[r2SCAN meta-GGA] amorphous InGaZnO4 (cooled at 270 K/ps), O atom (bonded to 1 Ga and 2 Zn; 3.32 Å from the defect) at interstitial H (charge -1; as H on metal; nearest metals Zn at 1.6 Å, Zn at 1.8 Å, In at 2.7 Å, Zn at 3.2 Å and Zn at 3.6 Å) (remark: not checked against measurements; a learned potential made the glass; the structure isn't a minimum in HSE06; usually not the lowest form at this charge; without the cell's charged background, about 0.2 eV higher per unit of positive charge; with the core hole its sign may differ): initial-state O 1s core-level shift (CLS) from the mean O binding energy in the defect-free film = -0.51 eV, O 1s binding energy shift in the initial-state approximation, relative to the same atom without the defect = 0.01 eV